DFT results

[r2SCAN+rVV10] wz-GaN with a cation-site Sb concentration of 33.3%, zero stress, one Ga₃₂Sb₁₆N₄₈ special quasirandom structure (SQS) (remark: not checked against measurements; functionals disagree widely): electromechanical coupling kt² = 6.3 %
[DFT-r2SCAN] B substituting for Si at the coincidence interface of Si-terminated CoSi2(111) with Ta-terminated WC-type TaN(0001), most stable site, one solute atom per 0.86 nm², matched at 7:12 surface cells, rotated by 10.9°, TaN strained by -2.2% and -2.2% (remark: an idealized interface, with no sites tried inside the TaN): shortest B-Co distance from the solute = 2.03 Å, shortest B-Si distance from the solute = 2.32 Å, shortest B-Ta distance from the solute = 2.35 Å, Bader charge of the B solute = -0.50 e, Voronoi volume of the B solute = 11.0 Å³
[r2SCAN+rVV10] a free-standing (111) film of 5 cation layers cut from cubic (Fm-3m) ZrO2, at -3% biaxial strain, bare, held to its symmetry (remark: this method missed its lab check; keeps its phase only while its symmetry is held): change from the bulk in the spacing between cation layers 1 and 2 (counted from the surface, mean of both faces) = -1.3 %, change from the bulk in the spacing between cation layers 2 and 3 (counted from the surface, mean of both faces) = 0.3 %
[r2SCAN+rVV10] (111) CaF₂, ligand transfer F* + HBr → Br* + HF, which hands Br to a top Ca atom (originally bonded to 7 F), 1.52 nm^2 surface supercell (remark: the saddle covers only a later part of the step): Bader charge of the reacting F atom at the transition state = -0.79 e, Bader charge of the reacting H atom at the transition state = 0.63 e, Bader charge of the reacting Br atom at the transition state = -0.70 e